{"formula": "ferrous dititanate", "sg": "No. 15", "xc": "r2SCAN+U", "vib. free energy (50 K) [meV atom⁻¹]": 69, "vib. free energy (100 K) [meV atom⁻¹]": 68, "vib. free energy (200 K) [meV atom⁻¹]": 60, "vib. free energy (298 K) [meV atom⁻¹]": 46, "vib. free energy (600 K) [meV atom⁻¹]": -34, "vib. free energy (1000 K) [meV atom⁻¹]": -195}
{"formula": "Zn2B2O5", "sg": "No. 2", "xc": "r2SCAN", "Fröhlich α (electrons)": 2.41, "electron polaron binding energy [meV]": 143, "electron polaron effective mass [mₑ]": 0.71, "mean polar LO phonon energy [meV]": 57}
{"formula": "CuTi2O5", "sg": "No. 15", "case": "T = 600 K", "xc": "r2SCAN", "wavenumber below which vibrational modes carry 50% of the heat current [cm-1]": 86, "wavenumber below which vibrational modes carry 90% of the heat current [cm-1]": 406}
{"formula": "V3Cu", "sg": "No. 65", "xc": "r2SCAN", "T_c using a Morel–Anderson pseudopotential μ* of 0.10 [K]": 6.2, "T_c using a Morel–Anderson pseudopotential μ* of 0.16 [K]": 2.7}